ferroelectric TaLiO₃ in #161, Ag substitutional on Li (Ag(Li)) | hybrid DFT (HSE06) (remark: less sure for a partly filled d or f shell; a charge may not be stable; the host's gap is unsure) | trap level Et − Ev (1+/0): 1.66 eV | donor ionization energy (1+/0): 3.76 eV
orthorhombic HfSi₂ in #63, C49 structure with c < a < b, shearing of (100) planes toward [001], other stresses fully relaxed | DFT (r2SCAN) (remark: past the first instability in r2SCAN) | true shear stress τ at γ = 14%: 15.1 GPa | true shear stress τ at γ = 17.5%: 16.9 GPa | true shear stress τ at γ = 21%: 17.8 GPa | true shear stress τ at γ = 24.5%: 18.0 GPa | true shear stress τ at γ = 28%: 17.4 GPa
InAs (F-43m) with N on 1.56% of the As sites (2.8×10²⁰ cm⁻³), periodic array of neutral dopants, at the undoped r2SCAN+rVV10 lattice, no spin-orbit coupling | LAK on r2SCAN geometries (remark: not checked against measurements) | number of mobile carriers per dopant in the bands of the host: 0.00
gaseous SiF3(NiPr2), name: (diisopropylamino)trifluorosilane | binary-encounter-Bethe (BEB) theory on G0W0 levels//ωB97X-D3(BJ) (remark: not checked against measurements) | electron collisional ionisation rate coefficient in a Maxwellian plasma with kT_e = 2 eV: 3e-16 m³/s | electron collisional ionisation rate coefficient in a Maxwellian plasma with kT_e = 3 eV: 2.9e-15 m³/s | electron collisional ionisation rate coefficient in a Maxwellian plasma with kT_e = 5 eV: 2.3e-14 m³/s | electron collisional ionisation rate coefficient in a Maxwellian plasma with kT_e = 10 eV: 1.4e-13 m³/s
cubic diamond (C), substitutional Na impurity (Na(C)), charge 0, spin 3/2, about Td symmetry, nucleus: Na with 12 C at 1.90 to 2.57 Å, part of the defect, 1.9 Å from the atom with the most spin | PBEsol on HSE06 geometries (remark: the isotropic part lacks core polarization) | isotropic hyperfine constant A_iso of ²³Na: -15.3 MHz | ²³Na axial hyperfine parameter b (with A∥ = a + 2b): 0.00 MHz
pristine (101) face of TiO₂ in the anatase structure, ordered monolayer of the carboxylic acid C9H18O2 (R-COOH → RCOO* + H*, R = octyl, H* on a surface anion) | BEEF-vdW on rev-vdW-DF2 geometries (remark: not checked against measurements; a small difference, which magnifies errors) | differential reaction energy per molecule from 3.45 to 5.17 molecules/nm² (negative = favorable): -0.8 eV
formation of [TeO(C₂O₄)(OH)₄]²⁻ and H⁺ from [TeO(C₂O₄)(OH)₃]⁻ and H₂O in water, ligand, in any protonation state: oxalate | ωB97M-V/C-PCM//B3LYP-D4 with no outer waters and a literature proton hydration energy (remark: the same calculation in ωB97M-V/SMD missed its lab check) | acid ionization constant (pK_a) at 25 °C: 9.8
atomic Cl on Si-terminated tetragonal WSi₂(112) with 4.0 N(CH₃)₂ per nm² preadsorbed, surface cell area 1.24 nm² | RPBE//rev-vdW-DF2 (remark: the same calculation in rev-vdW-DF2 missed its lab check on clean surfaces) | ΔE_ads (negative for stable adsorption): -3.11 eV | adsorption energy relative to that on the clean surface (positive = destabilized): 0.38 eV